- ordered HfPtSn₀.₅Ge₀.₅ [P-4m2, #115]: r2SCAN+rVV10 B0 162 GPa
- Tl23Hg(P2O7)6 [P3]: HSE06 hybrid DFT computed Eg (with SOC) 1.42 eV
- ordered RhIn₀.₈Al₀.₂ [P2/m, #10]: r2SCAN meta-GGA elastic shear modulus 72 GPa, Young's modulus of elasticity 190 GPa
- Sr₃Ca₃RhPd₂(21-30) surface [P-62m, #189]: r2SCAN+rVV10 surface energy σ 0.67 J m⁻²
- Mo₄AgB₄Sb [C222₁, #20]: r2SCAN meta-GGA ΔEf -0.34 eV/atom
- CaAl₄O₇ (calcium dialuminate) [Cmcm, #63], (111) face: r2SCAN meta-GGA surface energy σ 1.20 J m⁻²
- TiTaC₂ [I4₁/amd, #141], interstitial H: r2SCAN meta-GGA single-atom hydrogen binding energy in the host -1.53 eV, change in cell volume induced by one extra hydrogen atom 3.0 Å³
- ScZrNi [P4/mbm], compare: structure: DFT-LDA DFT-LDA atomic volume 17.30 Å³/atom, formation energy in the local density approximation -0.314 eV/atom, highest LDA on-site magnetic moment 0.00 μ_B